According to r2SCAN meta-GGA, Rh3In (Pm-3m) has a wavenumber of the lowest-lying optical phonon at the Brillouin zone centre (negative if imaginary) of 122.4 cm^-1, an EPC constant λ of 0.603 and an electron mean free path at 300 K of 4.297 nm.

According to optB88-vdW, Na2TeI6 (P-31m) has a wavenumber of the lowest-lying optical phonon at the Brillouin zone centre (negative if imaginary) of 27.41 cm^-1.

At the PET-OMAD-S (machine-learned potential) level, Ti8Mo2NiPt (I4/mmm) (+0.75% biaxial strain in the (100) plane) shows a wavenumber of the lowest-lying optical phonon at the Brillouin zone centre (negative if imaginary) of 17.88 cm^-1.

At the PET-MAD-S 1.6 (machine-learned potential) level, CaLuSeS (R3m) shows a wavenumber of the lowest-lying optical phonon at the Brillouin zone centre (negative if imaginary) of 132.8 cm^-1.

At the r2SCAN meta-GGA level, LuO3 (Cmcm) (+2% biaxial strain in the (001) plane, other dimensions held) shows a wavenumber of the lowest-lying optical phonon at the Brillouin zone centre (negative if imaginary) of -261.5 cm^-1.

According to MACE-MPA-0 (machine-learned potential), Co4GeSi (P4/mmm) (on the lattice of Pt4GeSi) has a wavenumber of the lowest-lying optical phonon at the Brillouin zone centre (negative if imaginary) of 67.56 cm^-1.

According to DFT (PBEsol), Cs2AgAs (Cmcm) has a wavenumber of the lowest-lying optical phonon at the Brillouin zone centre (negative if imaginary) of 37.95 cm^-1.

At the SOGGA level, Rb2CdCl2Br2 (I4/mmm) shows a wavenumber of the lowest-lying optical phonon at the Brillouin zone centre (negative if imaginary) of 41.40 cm^-1, a mean high-frequency relative permittivity of 3.113, a polarization-averaged long-wavelength refractive index of 1.764 and a n_e − n_o of 0.002.